DFT results

Task: estimate the BLYP result for Sc3Mn2IrSn3 [Amm2] (remark: doubtful: it includes the strain energy of another functional's geometry).
Answer: enthalpy of formation -0.4 eV per atom

Task: estimate the GGA-PBEsol result for Mn2Fe2Co3Ni9 [Pmm2].
Answer: enthalpy of formation 0.0 eV per atom

Task: estimate the GGA-PBEsol result for Ca3MgGe8O20 [Pm, #6].
Answer: enthalpy of formation -2.2 eV per atom

Task: estimate the PBEsol+D3 result for AgZn2GaS2Se2 [Cm] (remark: doubtful: it includes the strain energy of another functional's geometry).
Answer: enthalpy of formation -0.6 eV per atom

Task: estimate the GGA-PBEsol result for In2Al3O8 [C2/m].
Answer: enthalpy of formation -2.4 eV per atom

Task: estimate the PET-OMat-S (machine-learned potential) result for Ba4Au3 [C2/m, #12].
Answer: enthalpy of formation -0.6 eV per atom

Task: estimate the GGA-PBEsol result for Nb4Ni3Pt [Fmm2].
Answer: enthalpy of formation -0.3 eV per atom

Task: estimate the LDA result for wolframite-type gallium orthotantalate (remark: doubtful: it includes the strain energy of another functional's geometry).
Answer: enthalpy of formation -2.8 eV per atom